Simulation summary

We ran GGA-PBE on BaTi3O6 in P4/mmm (remark: doubtful) and found that its electronic DOS in a window of about ±0.2 eV centered on the Fermi energy is 0.514 states/eV per atom, its degree of spin polarisation around EF is 72.45 % and its largest on-site spin moment is 1.440 Bohr magnetons.

We ran GGA-PBEsol on Cd2AsCl in P-6m2, hexagonal and found that its V/N is 23.4 A^3/atom.

When ordered Hf0.6Ti0.4N in C2/m, monoclinic (+1.5% biaxial strain in the (100) plane) is calculated with GGA-PBE, the V/N is 11.2 A^3/atom.

When In2GaAlO6 in Cm, monoclinic is calculated with GGA-PBE, the formation energy per atom is -1.87 eV atom⁻¹.

When TiIrO4 in P21/c (-1.5% uniaxial strain along [001], other dimensions held) is calculated with GGA-PBE, the electronic DOS in a window of about ±0.4 eV centered on the Fermi energy is 0.381 states/eV per atom, the strain-induced change in total energy is 2.611 meV atom⁻¹ and the uniaxial stress σ (positive in tension) is -5.459 GPa.

When NiPt3Si4 in Pm, monoclinic (+3% biaxial strain in the (100) plane) is calculated with GGA-PBE, the electronic DOS in a window of about ±0.2 eV centered on the Fermi energy is 0.331 states/eV per atom, the strain-induced change in total energy is 21.83 meV atom⁻¹ and the average in-plane normal stress (+ tensile, − compressive) is 7.285 GPa.

When TiZrCN in P4/mmm, tetragonal is calculated with GGA-PBEsol (remark: without LO-TO splitting), the ω_max(Γ) is 614 1/cm.

When β-Si3N4 (-1.5% uniaxial strain along [0001]) is calculated with GGA-PBEsol, the length of lattice vector a is 7.670 Å, the lattice parameter c is 2.875 Å, the mass density is 3.180 g/cm³, the nearest-neighbor distance averaged over all atoms is 1.735 Å, the shortest Si–neighbor distance in the first coordination shell is 1.735 Å and the longest Si bond length in the first coordination shell is 1.745 Å. In the lab, unstrained Si3N4 (P63/m) shows a density of 3.2 g/cm³ (ceramic, hot-pressed, >95% Si3N4). In the lab, unstrained Si3N4 (β, P63/m) shows a = 7.595, c = 2.902 Å (X-ray diffraction).

When Fe in I4/mmm, tetragonal (+1.6% uniaxial strain along [100], other dimensions held) is calculated with MEAM (force field) (remark: doubtful), the strain-induced change in total energy is 2.310 meV atom⁻¹ and the uniaxial stress σ (positive in tension) is 3.822 GPa.

We ran GGA-PBE on CdCoO2 in Pmmm, orthorhombic and found that its largest on-site spin moment is 2.503 Bohr magnetons.

When CoNi2Cu in C2/m, monoclinic is calculated with r²SCAN, the total magnetic moment per atom is 0.75 Bohr magnetons per atom.

When m-HfO2 (+0.5% biaxial strain in the (010) plane) is calculated with GGA-PBEsol, the longest O bond length in the first coordination shell is 2.241 Å and the strain component in the direction normal to (010) is -0.399 %.